Simulation summary

Task: estimate the PBE result for the (100) face of BCT-ZnO (11.0 Å film) (remark: doubtful: it includes the strain energy of another functional's geometry).
Answer: surface energy per unit area 0.61 J m⁻²

Task: estimate the PET-OMat-S (machine-learned potential) result for the (11-20) face of MgY2C2 (space group P-6m2, no. 187) (5.6 Å film).
Answer: surface energy per unit area 0.99 J m⁻²

Q: What does PBEsol give for the (110) face of CoAl3 (space group P4/mmm, no. 123) (5.8 Å film)?
A: The surface energy per unit area is 1.82 J m⁻².

Q: What does PET-MAD-S 1.6 (machine-learned potential) give for the (11-20) surface of Ga3AsSb2 (space group P3m1) (4.3 Å film)?
A: The surface energy per unit area is 0.47 J m⁻².

Task: estimate the PBEsol result for the (010) face of Bi4S3Te3 (space group Cm, no. 8) (8.4 Å film).
Answer: surface energy per unit area 0.41 J m⁻²

Task: estimate the RPBE result for the (010) surface of Ta3CN2 (space group Amm2) (4.6 Å film) (remark: doubtful: it includes the strain energy of another functional's geometry).
Answer: surface energy per unit area 3.06 J m⁻²

Task: estimate the PET-OMAD-S (machine-learned potential) result for the (0001) surface of Ag (space group R-3m) (4.7 Å film).
Answer: surface energy per unit area 0.97 J m⁻²
In the lab, Ag (Fm-3m) shows a mean surface energy of 1.12 J/m² (at the melting point).

Task: estimate the r2SCAN+D3(BJ) result for the (11-20) face of In3Ga2P3As2 (space group R3m, no. 160) (4.1 Å film) (remark: doubtful: it includes the strain energy of another functional's geometry).
Answer: surface energy per unit area 0.65 J m⁻²

Q: What does MACE-MPA-0 (machine-learned potential) give for the (100) face of anatase HfO2 (space group I41/amd, no. 141) (4.0 Å film)?
A: The surface energy per unit area is 0.87 J m⁻².

Q: What does PBEsol give for the (11-20) surface of CdSe (space group P63/mmc) (10.2 Å film)?
A: The surface energy per unit area is 0.43 J m⁻².

Q: What does LDA give for the (001) surface of C49 TiSi2 (space group Cmcm) (5.3 Å film)?
A: The surface energy per unit area is 2.03 J m⁻².

Task: estimate the PET-MAD-S 1.6 (machine-learned potential) result for the (010) face of AlBNAs (space group Cm, no. 8) (3.9 Å film).
Answer: surface energy per unit area 1.65 J m⁻²

Task: estimate the PET-OMat-S (machine-learned potential) result for the (100) face of Mn2As (space group P4/nmm, no. 129) (8.9 Å film).
Answer: surface energy per unit area 1.28 J m⁻²

Q: What does PBEsol give for the (001) face of NaSb (space group P21/c, no. 14) (5.5 Å film)?
A: The surface energy per unit area is 0.23 J m⁻².

Task: estimate the PBE result for the (10-11) surface of CaMg2Sb2 (space group P-3m1) (14.2 Å film) (remark: doubtful: it includes the strain energy of another functional's geometry).
Answer: surface energy per unit area 0.71 J m⁻²

Q: What does r²SCAN give for the (010) face of AuCu3Sn4 (space group C2/m, no. 12) (6.3 Å film) (remark: doubtful: it includes the strain energy of another functional's geometry)?
A: The surface energy per unit area is 0.90 J m⁻².

Q: What does LDA give for the (110) face of Zr5CN4 (space group I4/mmm, no. 139) (4.6 Å film) (remark: doubtful: it includes the strain energy of another functional's geometry)?
A: The surface energy per unit area is 1.95 J m⁻².

Q: What does PBE give for the (110) face of Ta2GaAl (space group Pmmm, no. 47) (9.3 Å film) (remark: doubtful: it includes the strain energy of another functional's geometry)?
A: The surface energy per unit area is 1.69 J m⁻².

Task: estimate the PBE result for the (10-10) face of Cr2C (space group P-3m1, no. 164) (9.7 Å film) (remark: doubtful: it includes the strain energy of another functional's geometry).
Answer: surface energy per unit area 3.12 J m⁻²

Q: What does LDA give for the (001) face of Ta2VC3 (space group Immm, no. 71) (18.6 Å film) (remark: doubtful: it includes the strain energy of another functional's geometry)?
A: The surface energy per unit area is 3.98 J m⁻².

Q: What does PET-MAD-S 1.6 (machine-learned potential) give for the (010) face of Hf2ZrWC4 (space group C2/m, no. 12) (4.8 Å film)?
A: The surface energy per unit area is 3.54 J m⁻².

Task: estimate the PBE result for the (11-20) surface of ScAlN2 (space group P3m1) (6.7 Å film) (remark: doubtful: it includes the strain energy of another functional's geometry).
Answer: surface energy per unit area 1.54 J m⁻²

Task: estimate the PBEsol result for the (11-20) face of In5P2AsSb2 (space group R3m, no. 160) (8.7 Å film).
Answer: surface energy per unit area 0.45 J m⁻²

Q: What does MACE-MPA-0 (machine-learned potential) give for the (010) face of hessite (Ag2Te) (8.8 Å film)?
A: The surface energy per unit area is 0.17 J m⁻².